| compound | case | functional | remark | result |
|---|---|---|---|---|
| amorphous SiO2 with 4.1 OH per nm² | (tert-butylimido)tris(dimethylamido)tantalum adsorbed on a full inhibitor layer of (dimethylamino)trimethylsilane (bound by SiMe3(NMe2) + H* → SiC3H9* + C2H7N; 2.8 per nm²), 1.45 nm² cell, gas at 10 Pa | transition-state theory on rev-vdW-DF2//r2SCAN+rVV10 | not checked against measurements; one patch of a glass that a learned potential made; the slab has a lower form; with estimated vibrations | log10(equilibrium coverage) of the molecularly adsorbed species at 250 °C, as a fraction of sites and with reactions neglected -11.1 |
| amorphous MoO3 with 4.1 × 10¹⁴ OH/cm² (model of Mo native oxide) | MoCl5 adsorbed on a full inhibitor layer of pyridine (bound by pyridine → C5H4N* + H*; 2.0 per nm²), less one molecule per cell,, in-plane cell area 1.46 nm², pressure of the gas 10 Pa | transition-state theory on r2SCAN+rVV10 | not checked against measurements; its electronic state is in doubt; one patch of a glass that a learned potential made; with estimated vibrations | log10(equilibrium coverage) of the molecularly adsorbed species at 400 °C, as a fraction of sites and with reactions neglected -0.2 |
| amorphous HfO2 with 6.7 OH per nm² | tetrakis(dimethylamido)hafnium adsorbed on a full inhibitor layer of 1,2-ethanedithiol (bound by ethanedithiol + OH* → C2H5S2* + H2O; 3.3 per nm²), 1.19 nm² cell, gas at 10 Pa | transition-state theory on rev-vdW-DF2//r2SCAN+rVV10 | not checked against measurements; one patch of a glass that a learned potential made; with estimated vibrations | log10(equilibrium coverage) of the molecularly adsorbed species at 250 °C, as a fraction of sites and with reactions neglected -10.4 |
| O-covered TiN(111) (1 ML O in the sites the next N layer would occupy), 1/3 of the O carrying H | bis(tert-butylimido)bis(dimethylamido)molybdenum adsorbed, in-plane cell area 1.62 nm², pressure of the gas 10 Pa | transition-state theory on optB88-vdW//r2SCAN+rVV10 | not checked against measurements | log10(equilibrium coverage) of the molecularly adsorbed species at 250 °C, as a fraction of sites and with reactions neglected -1.9 |
| bare Ru(0001) | tris(dimethylamino)silane adsorbed on a full inhibitor layer of butanethiol (bound by BuSH → C4H9S* + ½ H2; 5.7 per nm²), 1.57 nm² cell, gas at 10 Pa | transition-state theory on rev-vdW-DF2//r2SCAN+rVV10 | not checked against measurements; with estimated vibrations | log10(equilibrium coverage) of the molecularly adsorbed species at 250 °C, as a fraction of sites and with reactions neglected -10.8 |
| distorted bare cubic TaN(100) surface | pentakis(dimethylamido)tantalum adsorbed, in-plane cell area 1.54 nm², pressure of the gas 10 Pa | transition-state theory on rev-vdW-DF2//r2SCAN+rVV10 | not checked against measurements; its electronic state is in doubt; the adsorbed molecule has a nearly broken bond; the ideal slab's distortion is peculiar to this cell | log10(equilibrium coverage) of the molecularly adsorbed species at 250 °C, as a fraction of sites and with reactions neglected 0.0 |
| bare tungsten(110) | Mo(CO)6 adsorbed on a full inhibitor layer of (dimethylamino)dimethyl(octyl)silane (bound by SiMe2(nOct)(NMe2) → SiC11H26N* + CH3*; 1.3 per nm²), less one molecule per cell,, in-plane cell area 1.48 nm², pressure of the gas 10 Pa | transition-state theory on optB88-vdW//r2SCAN+rVV10 | not checked against measurements; with estimated vibrations | log10(equilibrium coverage) of the molecularly adsorbed species at 250 °C, as a fraction of sites and with reactions neglected -8.2 |
| bare Cu(111) | tricarbonyl(1,3-cyclohexadiene)ruthenium adsorbed on a full inhibitor layer of pyridine (bound by pyridine → C5H4N* + ½ H2; 4.7 per nm²), less one molecule per cell,, 1.48 nm² cell, gas at 10 Pa | transition-state theory on r2SCAN+rVV10 | not checked against measurements; with estimated vibrations | log10(equilibrium coverage) of the molecularly adsorbed species at 250 °C, as a fraction of sites and with reactions neglected -8.5 |
| bare molybdenum(110) | (cyclopentadienyl)indium adsorbed on a full inhibitor layer of butanethiol (bound by BuSH → C4H9S* + ½ H2; 5.9 per nm²), less one molecule per cell,, in-plane cell area 1.54 nm², pressure of the gas 10 Pa | transition-state theory on rev-vdW-DF2//r2SCAN+rVV10 | not checked against measurements; with estimated vibrations | log10(equilibrium coverage) of the molecularly adsorbed species at 250 °C, as a fraction of sites and with reactions neglected -9.8 |
| Si(100)-(2×1) surface with one NH2 and one H per dimer and all NH2 groups aligned on one side of the row | tetrakis(ethylmethylamido)hafnium adsorbed, in-plane cell area 1.18 nm², pressure of the gas 10 Pa | transition-state theory on rev-vdW-DF2//r2SCAN+rVV10 | not checked against measurements; crowded by its periodic images | log10(equilibrium coverage) of the molecularly adsorbed species at 250 °C, as a fraction of sites and with reactions neglected -9.9 |
| amorphous WO3 with 4.1 OH per nm² (a model of tungsten's native oxide), carrying the product of O-H* + Ru(cymene)(chd) → O-Ru(chd)(cymene·H)* | H2 adsorbed, in-plane cell area 1.46 nm², pressure of the gas 10 Pa | transition-state theory on ωB97M-V//r2SCAN+rVV10 | not checked against measurements; one patch of a glass that a learned potential made | log10(equilibrium coverage) of the molecularly adsorbed species at 250 °C, as a fraction of sites and with reactions neglected -7.0 |
| disordered RuO2 layer on Ru(0001), with 3.8 OH per nm² (a model of ruthenium's native oxide) | (cyclopentadienyl)trimethoxohafnium adsorbed, in-plane cell area 1.57 nm², pressure of the gas 10 Pa | transition-state theory on r2SCAN+rVV10 | not checked against measurements; includes a change of the surface's moments; includes a rearrangement of the surface; one patch of a glass that a learned potential made | log10(equilibrium coverage) of the molecularly adsorbed species at 250 °C, as a fraction of sites and with reactions neglected 0.0 |
| amorphous Si3N4 with 4.3 NH2 and 4.3 NH per nm², carrying the product of N-H* + Ru(acac)3 → N-Ru(acac)2* + Hacac | H2 adsorbed, in-plane cell area 2.33 nm², pressure of the gas 10 Pa | transition-state theory on optB88-vdW//r2SCAN+rVV10 | not checked against measurements; one patch of a glass that a learned potential made; the slab has a lower form | log10(equilibrium coverage) of the molecularly adsorbed species at 250 °C, as a fraction of sites and with reactions neglected -7.4 |
| amorphous Al2O3 surface bearing 7.2 OH groups per nm² | bis(2,4-dimethylpentadienyl)ruthenium adsorbed, in-plane cell area 2.22 nm², pressure of the gas 10 Pa | transition-state theory on rev-vdW-DF2//r2SCAN+rVV10 | not checked against measurements; one patch of a glass that a learned potential made; the slab has a lower form | log10(equilibrium coverage) of the molecularly adsorbed species at 250 °C, as a fraction of sites and with reactions neglected -5.2 |